First-principles data

Task: estimate the r2SCAN result for an In atom (bonded to 6 O; 3.30 Å from the defect) at interstitial H (charge -1; as a hydroxyl; nearest metals Ga at 2.3 Å, In at 2.7 Å, In at 2.8 Å, In at 2.9 Å and In at 3.1 Å) in amorphous In-Ga mixed oxide with a molar In-to-Ga ratio of 3:1 (remark: such values missed their lab check, which had only other elements; a learned potential made the glass; metals trap two of the electrons, and in HSE06 such forms are almost never as stable as charge +1; includes a lasting rearrangement of the glass).
Answer: QCC C_Q for In-115 233 MHz and quadrupole asymmetry parameter η 0.83

Task: estimate the r2SCAN result for an In atom (bonded to 5 O; 2.97 Å from the defect) at an O vacancy holding one H (charge -1; as H on metal; the missing O was bonded to 3 In; nearest metals In at 1.7 Å, In at 2.3 Å, In at 2.5 Å, In at 3.0 Å and In at 3.0 Å) in amorphous In-Zn mixed oxide with a molar In-to-Zn ratio of 2:1 (remark: such values missed their lab check, which had only other elements; a learned potential made the glass; the structure isn't a minimum in HSE06; it may ionize in a larger cell; metals trap two of the electrons, and in HSE06 such forms are almost never as stable as charge +1).
Answer: QCC C_Q for In-115 127 MHz and quadrupole asymmetry parameter η 0.62

Task: estimate the HSE06 on r2SCAN geometries result for an In atom (bonded to 5 O; 2.64 Å from the defect) at interstitial H (charge -1; as a hydroxyl; nearest metals In at 2.6 Å, In at 2.7 Å, In at 2.9 Å, In at 3.2 Å and In at 3.2 Å) in a-In₂O₃ (remark: such values missed their lab check, which had only other elements; a learned potential made the glass; metals trap two of the electrons, and in HSE06 such forms are almost never as stable as charge +1; includes a lasting rearrangement of the glass).
Answer: QCC C_Q for In-115 381 MHz

Task: estimate the r2SCAN with semicore states result for an In atom (bonded to 6 O at 2.10 to 2.34 Å) in amorphous 3:2:1 indium-gallium-zinc oxide (quenched, defect-free, sample ID 5) (remark: such values missed their lab check, which had only other elements; a learned potential made the glass).
Answer: QCC C_Q for In-115 219 MHz

Q: What does HSE06 on r2SCAN geometries give for an In atom (bonded to 5 O; to 6 O without the defect; 2.44 Å from the defect) at an O vacancy (charge 0; the missing O was bonded to 4 In; nearest metals In at 1.7 Å, In at 1.9 Å, In at 2.3 Å, In at 2.4 Å and Ga at 3.5 Å) in amorphous In-Ga mixed oxide with a molar In-to-Ga ratio of 2:1 (remark: such values missed their lab check, which had only other elements; a learned potential made the glass; it may ionize in a larger cell)?
A: The QCC C_Q for In-115 is 261 MHz.

Task: estimate the HSE06 on r2SCAN geometries result for an In atom (bonded to 6 O; 3.50 Å from the defect) at an O vacancy with one H 2.5 Å away (charge -1; as H on metal; the missing O was bonded to 2 In, 1 Ga and 1 Zn; the metals nearest to the vacant site are In at 1.6 Å, Ga at 1.7 Å, Zn at 2.3 Å, In at 2.6 Å and In at 3.5 Å) in amorphous In-Ga-Zn oxide (In:Ga:Zn = 2:3:1) (remark: such values missed their lab check, which had only other elements; a learned potential made the glass; metals trap two of the electrons, and in HSE06 such forms are almost never as stable as charge +1).
Answer: QCC C_Q for In-115 -91 MHz

Task: estimate the r2SCAN result for an In atom (bonded to 5 O; 2.83 Å from the defect) at an O vacancy (charge +2; the missing O was bonded to 3 In and 1 Ga; nearest metals In at 2.4 Å, In at 2.5 Å, Ga at 2.6 Å, In at 2.8 Å and Zn at 3.4 Å) in amorphous 5:1:6 indium-gallium-zinc oxide (remark: such values missed their lab check, which had only other elements; a learned potential made the glass).
Answer: QCC C_Q for In-115 257 MHz and quadrupole asymmetry parameter η 0.17

Task: estimate the HSE06 on r2SCAN geometries result for an In atom (bonded to 5 O; to 6 O without the defect; 4.00 Å from the defect) at interstitial H (charge -1; as a hydroxyl; nearest metals Zn at 2.2 Å, In at 2.4 Å, In at 2.5 Å, In at 2.7 Å and In at 3.1 Å) in amorphous In-Zn oxide (In:Zn = 5:1) (remark: such values missed their lab check, which had only other elements; a learned potential made the glass; the structure isn't a minimum in HSE06; it may ionize in a larger cell; metals trap two of the electrons, and in HSE06 such forms are almost never as stable as charge +1; includes a lasting rearrangement of the glass).
Answer: QCC C_Q for In-115 130 MHz

Q: What does r2SCAN with semicore states give for an In atom (bonded to 5 O at 2.07 to 2.25 Å) in amorphous In-Ga mixed oxide with a molar In-to-Ga ratio of 1:2 (quenched, defect-free, sample ID 7) (remark: such values missed their lab check, which had only other elements; a learned potential made the glass)?
A: The QCC C_Q for In-115 is -133 MHz.

Task: estimate the HSE06 on r2SCAN geometries result for an In atom (bonded to 6 O; 3.79 Å from the defect) at interstitial H (charge -1; as H on metal; nearest metals Zn at 1.6 Å, In at 1.9 Å, Ga at 2.8 Å, In at 2.9 Å and Ga at 3.0 Å) in amorphous 4:1:1 indium-gallium-zinc oxide (remark: such values missed their lab check, which had only other elements; a learned potential made the glass; usually not the lowest form at this charge; includes a lasting rearrangement of the glass).
Answer: QCC C_Q for In-115 -234 MHz

Task: estimate the LAK on r2SCAN geometries result for an In atom (bonded to 5 O; to 6 O without the defect; 2.69 Å from the defect) at an O vacancy holding one H (charge +1; as H on metal; the missing O was bonded to 3 In and 1 Ga; nearest metals Ga at 1.9 Å, In at 2.3 Å, In at 2.6 Å, In at 2.7 Å and Ga at 3.6 Å) in amorphous In-Ga mixed oxide with a molar In-to-Ga ratio of 1:1 (remark: such values missed their lab check, which had only other elements; a learned potential made the glass).
Answer: QCC C_Q for In-115 -437 MHz

Task: estimate the LAK on r2SCAN geometries result for an In atom (bonded to 6 O at 2.09 to 2.39 Å) in amorphous 2:1:3 indium-gallium-zinc oxide (quenched, defect-free, sample ID 3) (remark: such values missed their lab check, which had only other elements; a learned potential made the glass).
Answer: QCC C_Q for In-115 -198 MHz

Task: estimate the LAK on r2SCAN geometries result for an In atom (bonded to 5 O; to 6 O without the defect; 2.19 Å from the defect) at an O vacancy (charge +2; the missing O was bonded to 3 In and 1 Zn; nearest metals In at 2.2 Å, Zn at 2.2 Å, In at 2.5 Å, In at 2.5 Å and Zn at 3.2 Å) in amorphous In-Zn mixed oxide with a molar In-to-Zn ratio of 1:2 (remark: such values missed their lab check, which had only other elements; a learned potential made the glass; includes a lasting rearrangement of the glass; the sign means little, as η is near 1).
Answer: QCC C_Q for In-115 -252 MHz

Task: estimate the LAK on r2SCAN geometries result for an In atom (bonded to 5 O and 1 H; to 6 O without the defect; 1.91 Å from the defect) at an O vacancy holding one H (charge -1; as H on metal; the missing O was bonded to 2 In and 2 Zn; nearest metals Zn at 1.9 Å, In at 2.1 Å, Zn at 2.7 Å, In at 3.0 Å and Ga at 3.2 Å) in amorphous 1:1:2 indium-gallium-zinc oxide (remark: such values missed their lab check, which had only other elements; a learned potential made the glass; metals trap two of the electrons, and in HSE06 such forms are almost never as stable as charge +1).
Answer: QCC C_Q for In-115 -172 MHz

Q: What does LAK on r2SCAN geometries give for an In atom (bonded to 5 O at 2.03 to 2.59 Å) in amorphous 3:1:1 indium-gallium-zinc oxide (quenched, defect-free, sample ID 8) (remark: such values missed their lab check, which had only other elements; a learned potential made the glass)?
A: The QCC C_Q for In-115 is 249 MHz.

Task: estimate the LAK on r2SCAN geometries result for an In atom (bonded to 5 O; to 6 O without the defect; 2.78 Å from the defect) at an O vacancy holding two H (charge 0; as two H on metals; the missing O was bonded to 2 In and 2 Zn; nearest metals In at 2.0 Å, Zn at 2.1 Å, Zn at 2.2 Å, In at 2.9 Å and Ga at 3.1 Å) in amorphous In-Ga-Zn oxide (In:Ga:Zn = 1:1:4) (remark: such values missed their lab check, which had only other elements; a learned potential made the glass).
Answer: QCC C_Q for In-115 274 MHz

Task: estimate the r2SCAN result for an In atom (with a share of the trapped electrons; neighbours O at 2.11, 2.21, 2.30 and 2.38 Å; nearest metal Zn at 2.86 Å; 1.42 Å from the defect) at an O vacancy with one H 4.1 Å away (charge -1; as H on metal; the missing O was bonded to 1 In and 3 Zn; the metals nearest to the vacant site are In at 1.4 Å, Zn at 1.8 Å, Zn at 2.1 Å, Zn at 2.7 Å and Zn at 3.3 Å) in amorphous In-Zn mixed oxide with a molar In-to-Zn ratio of 1:3 (remark: such values missed their lab check, which had only other elements; a learned potential made the glass; it may ionize in a larger cell; metals trap two of the electrons, and in HSE06 such forms are almost never as stable as charge +1).
Answer: QCC C_Q for In-115 161 MHz and quadrupole asymmetry parameter η 0.38

Q: What does LAK on r2SCAN geometries give for an In atom (bonded to 5 O; to 6 O without the defect; 2.39 Å from the defect) at an O vacancy (charge +2; the missing O was bonded to 2 In and 1 Zn; nearest metals In at 2.4 Å, Zn at 2.5 Å, In at 2.6 Å, In at 3.3 Å and In at 3.6 Å) in amorphous In-Ga-Zn oxide (In:Ga:Zn = 10:1:1) (remark: such values missed their lab check, which had only other elements; a learned potential made the glass; the structure isn't a minimum in HSE06; includes a lasting rearrangement of the glass)?
A: The QCC C_Q for In-115 is 185 MHz.

Task: estimate the r2SCAN with semicore states result for an In atom (bonded to 6 O at 2.05 to 2.30 Å) in amorphous 1:2:1 indium-gallium-zinc oxide (quenched, defect-free, sample ID 7) (remark: such values missed their lab check, which had only other elements; a learned potential made the glass).
Answer: QCC C_Q for In-115 -204 MHz

Q: What does r2SCAN give for an In atom (bonded to 5 O; 3.40 Å from the defect) at interstitial H (charge +1; as a hydroxyl; nearest metals Zn at 2.3 Å, Ga at 2.5 Å, Ga at 2.6 Å, Zn at 2.7 Å and Ga at 3.1 Å) in amorphous 1:3:6 indium-gallium-zinc oxide (remark: such values missed their lab check, which had only other elements; a learned potential made the glass)?
A: The QCC C_Q for In-115 is 160 MHz and the quadrupole asymmetry parameter η is 0.70.